Computed values

Compound; System; Method; Remark; Result
interstitial H in amorphous InGaZnO4 of low density (5.53 g/cm³); mean over sites; HSE06 (relaxed in HSE06) + transition-state theory with r2SCAN prefactors; "a learned potential made the glass; not checked against measurements; only 10 of 32 sites gave a value; in r2SCAN it would probably ionise first at some sites; a larger cell would probably lower r2SCAN's barrier at some sites"; "log10 of the lowest-barrier hop's rate per second (charge -1, from H on metal to a hydroxyl, at 100 °C) -0.3; log10 of the lowest-barrier hop's rate per second (charge -1, from H on metal to a hydroxyl, at 250 °C) 3.6; log10 of the lowest-barrier hop's rate per second (charge -1, from H on metal to a hydroxyl, at 400 °C) 5.8"
dried amorphous SiO2 surface with strained, exposed Si and a free OH density of 1.4 nm⁻²; "C atom (bonded to 3 H and Al; one of 2 alike) of intact adsorbed AlMe2Cl, coverage 0.69 × 10¹⁴ cm⁻²"; r2SCAN on r2SCAN+rVV10 geometries; "one small patch, and a learned potential made the glass; the surface is metastable, as it has a lower form; at best metastable, as a reacted form is lower"; "Bader charge of C (ground state) -0.70 e; Bader charge of C (with the core hole, counting its charge) -1.35 e; adsorbate's gain of Bader electrons with the core hole (which overstates the charge transfer) 0.08; range of the initial-state C 1s shifts over the like atoms (highest less lowest) 0.30 eV"